DFT results

Q: What does r2SCAN+rVV10 give for rhombohedral Ti₅P₂Te₄ (#166)?
A: The formation energy is -1.02 eV/atom.

Q: What does HSE give for monoclinic Li₂CrUSe₄ (#10)?
A: The calculated least direct gap is 0.36 eV.

Q: What does r²SCAN give for FePd6Al (Cmmm)?
A: The magnetisation is 0.43 T and the spin polarisation at Fermi level is -26 %.

Task: estimate the r²SCAN result for Ni2In-type CaH2 (P63/mmc).
Answer: gap slope with pressure 6.5 meV/GPa, calculated gap slope with log volume -0.31 eV, calculated least direct gap slope with log volume 1.22 eV and hydrostatic bulk modulus 47.1 GPa

Task: estimate the r²SCAN result for tetragonal Ta₄Ru₅Zn (#123).
Answer: resistivity times mean free path along worst axis 143 ×10⁻¹⁶ Ω m² and spin polarisation of current 13 %

Task: estimate the r²SCAN result for monoclinic Ca₂Pd₆InB (#12).
Answer: calculated band gap 0.00 eV

Task: estimate the r2SCAN+U result for triclinic CaFeV(P₂O₇)₂ (#1).
Answer: net magnetic moment 0.14 μB/atom

Q: What does r2SCAN+rVV10 give for PtIrSe4 (P2/m)?
A: The nearest neighbours (Ir–Se) is 2.47 Å and the nearest neighbours (Pt–Se) is 2.51 Å.